First-principles data

## fully H-covered Si(111) surface (one terminal H per first-layer Si), band of the Si-H stretch of SiH bonded to three Si (the lower in wavenumber of 2 such; 2 modes per cell) at the reacting site after the step Si-H* + Hf(NEtMe)4 → Si-Hf(NEtMe)3* + HNEtMe, 1.2 nm² cell
r²SCAN+rVV10 results
remark: not checked against measurements; this method's intensities are noisy on Si and Ge, and weak ones by twofold or more; the product may have lower forms
IR intensity per cell with the field normal to the surface: 24 km/mol

## Q³ α-cristobalite SiO$_{2}$(101) surface (4.9 SiOH nm⁻²), band of the O-H stretch of OH bonded to Hf and Si (one mode per cell) at the reacting site after the step Hf-O-H* + SiCl4 → Hf-O-SiCl3* + HCl (earlier: HfCl4 binds at O-H and loses Cl as HCl, then H2O replaces the grafted group's Cl with OH, releasing HCl (three times)), 1.6 nm² cell
DFT (PBEsol) results
remark: not checked against measurements; a dipole slope is far from the other methods'; the product may have lower forms; rough, from few k-points
IR intensity per cell summed over both in-plane directions: 160 km/mol

## NH$_{2}$/NH-terminated β-Si$_{3}$N$_{4}$(0001) (6.0 NH$_{2}$ nm⁻², 6.0 NH nm⁻²), band of the bend of NH bonded to two Si (mixed with the antisymmetric Si-N stretch of NH bonded to two Si; one mode per cell) at the reacting site after the step N-H* + Hf(NEtMe)4 → N-Hf(NEtMe)3* + HNEtMe, 1.5 nm² cell
DFT (PBEsol) results
remark: not checked against measurements; the product may have lower forms; rough, from few k-points
IR intensity per cell summed over both in-plane directions: 520 km/mol